Simulation summary

Ga2TlNaTe4 (space group I422) / WC / hole effective mass m_h* harmonically averaged over directions: 0.475 mₑ
ordered WS0.5Se1.5 (space group P2/m), two-dimensional crystal, 2 layers / PBE+D3(BJ) / hole effective mass m_h* harmonically averaged over directions: 1.193 mₑ
Pb12S10TeSe (space group C2/m) / PBE / hole effective mass m_h* harmonically averaged over directions: 0.141 mₑ / excess enthalpy over a mechanical mixture of P2/m Pb6S5Se and P2/m Pb6S5Te: 1.045 meV atom⁻¹
Sn2CdZnO6 (space group R3) / PBEsol / hole effective mass m_h* harmonically averaged over directions: 2.550 mₑ / Voigt–Reuss–Hill shear modulus: 44.89 GPa / Hill-averaged Young's modulus: 122.3 GPa / highest zone-center phonon frequency of the computed cell: 600.6 1/cm / excess enthalpy over a mechanical mixture of R-3 CdSnO3 and R-3 ZnSnO3: 8.909 meV atom⁻¹ / ν (Hill average): 0.362
BiTlSeTe (space group R3m) / r²SCAN / hole effective mass m_h* harmonically averaged over directions: 0.123 mₑ
Cu3AgO2 (space group R-3m) / LDA / hole effective mass m_h* harmonically averaged over directions: 0.548 mₑ
WSTe (space group P-3m1), two-dimensional crystal, 3 layers / PBE (remark: doubtful: the gap is so narrow that the bands may be inverted) / hole effective mass m_h* harmonically averaged over directions: 0.454 mₑ
InGa2Al3P6 (space group Cm) / PBE / hole effective mass m_h* harmonically averaged over directions: 0.290 mₑ
In4SrBa3O10 (space group P1) / PBE (remark: doubtful) / hole effective mass m_h* harmonically averaged over directions: 0.774 mₑ
Sb2O2BrI (space group P4mm), two-dimensional crystal, 1 layer / LDA / hole effective mass m_h* harmonically averaged over directions: 0.392 mₑ
cubic AgK2SbCl6 / PBE / hole effective mass m_h* harmonically averaged over directions: 0.357 mₑ
Li3PSe2S2 (space group Fmm2) / PBE / hole effective mass m_h* harmonically averaged over directions: 1.234 mₑ / excess enthalpy over a mechanical mixture of I-42m Li3PS4 and I-42m Li3PSe4: 5.215 meV atom⁻¹